Calculated properties

Crystal; Symmetry; Case; Theory; Remark; Result
Cu2GeSTe2; Cm; -; r2SCAN+D3(BJ)-ATM; -; cell volume per atom 23.4 Å^3/atom
Lu2ScF9; R-3; -; rev-vdW-DF2; -; enthalpy of formation -4.02 eV per atom
tetragonal zircon BiVO4; I41/amd; -; AM05; -; enthalpy of formation -1.96 eV per atom
InAlN2 (indium aluminum nitride); P3m1; uniaxial [1-100] strain of -0.8%; r2SCAN meta-GGA; -; "a-axis lattice constant 3.291 Å; lattice parameter c 5.464 Å; D_calc 5.471 g/cm3; mean nearest-neighbor separation 1.947 Å; minimum first-shell distance around Al 1.858 Å; longest Al–neighbour distance in the first coordination sphere 1.986 Å"
Al3GaSbAs3; Pmm2; -; PET-MAD-S 1.6 (machine-learned potential); -; "polycrystalline longitudinal sound velocity 5.129 km s⁻¹; polycrystalline transverse sound velocity 2.947 km s⁻¹; elastic-constant Debye temperature TD 336.1 K"
BaSrZn4O6 (barium strontium zinc oxide); C2/m; -; DFT (PBEsol); -; "orientationally averaged electronic relative permittivity εr,∞ 4.767; directionally averaged long-wavelength refractive index 2.183"
B2PAs; Pmc21; -; r2SCAN meta-GGA; -; cell volume per atom 12.6 Å^3/atom
Sr2SF2; I4/mmm; -; r2SCAN meta-GGA; -; calculated energy gap 4.04 eV
2H-TaSe2; P63/mmc; -1.6% uniaxial strain along [1-100]; rev-vdW-DF2; -; softest optical mode frequency at q = 0 (negative if unstable) 14.01 1/cm
InGa2AlP4 (indium gallium aluminum phosphide); I-4; -; r2SCAN meta-GGA; without LO-TO splitting; highest optical phonon frequency at Γ 423 1/cm
Co3InN; Pm-3m; -; PBEsol+DMFT; -; "largest local d moment surviving at long times in the paramagnet 0.557 Bohr magnetons; largest instantaneous d-electron local moment 1.496 Bohr magnetons; quasiparticle mass enhancement 2.167"
Fe2CoGe; P4/mmm; +1% biaxial strain in the (100) plane; r2SCAN+rVV10; -; cell volume per atom 12.1 Å^3/atom
Pd3ZnO6; Cmmm; -; r2SCAN meta-GGA; -; "a-axis lattice constant 7.118 Å; b-axis lattice constant 9.904 Å; lattice parameter c 3.112 Å; D_calc 7.276 g/cm3; mean nearest-neighbor separation 1.995 Å"
Ga3AlN4 (gallium aluminum nitride); I-42m; biaxial ε∥ = +1.2%, (001) plane; GFN1-xTB (tight binding); -; cell volume per atom 12.9 Å^3/atom
MnP-type VS; -; -; HSE06 hybrid DFT; without LO-TO splitting; highest optical phonon frequency at Γ 419 1/cm
intermetallic Mn3FeAl4; P4/mmm; biaxial ε∥ = +1.5%, (110) plane; DFT (PBEsol); doubtful; ⟨σ∥⟩ (tension positive) 4.092 GPa